Simulation summary

A (010)-oriented surface of ordered In₀.₂Ga₀.₄Al₀.₄As (Cm) (4.1 Å thick film) was studied in DFT-PBE, where its specific surface energy equals 0.47 J m⁻².
Within DFT-PBE, a copper atom occupying a zinc lattice site in ordered ZnGa₀.₅Al₁.₅O₄ (R3̄m) (1/4 substitution) is found to have a calculated largest energy gap near the Fermi level of 2.315 eV and a calculated E_gap (HOMO-LUMO) of 0.000 eV.
A (010)-oriented surface of Ta₃WMo₂ (Amm2) (6.4 Å thick film) was studied in DFT-PBEsol, where its density of electronic states g(E) within roughly 0.2 eV on either side of the Fermi level equals 1.266 states/eV per atom.
FeNiB (Ima2) was studied in vdW-DF-cx, where its density of electronic states g(E) within roughly 0.2 eV on either side of the Fermi level equals 0.789 states/eV per atom, its near-EF spin polarization equals -35.10 % and its largest single-site spin moment (m_max) equals 1.870 μB.
Within DFT-PBE, B₄AlSbAs₄ (Cm) is found to have a ΔHf of 0.08 eV/atom.
Within PET-MAD-S 1.6 (machine-learned potential), YSc₄N₅ (I4/m) is found to have a ΔHf of -2.14 eV/atom.
Within HSE06@PBE, a neutral vacancy on the fluorine sublattice (site 1 of 3) in ordered Rb₀.₅K₀.₅MgF₃ (P4/mmm) (30-atom simulation cell) is found to have a calculated largest energy gap near the Fermi level of 6.402 eV, a calculated E_gap (HOMO-LUMO) of 1.416 eV, a total magnetic moment per cell of 1 μB and a largest single-site spin moment (m_max) of 0.040 μB.
Si₃Ge₂Sn (Cm) was studied in DFT-PBE, where its ΔHf equals 0.10 eV/atom.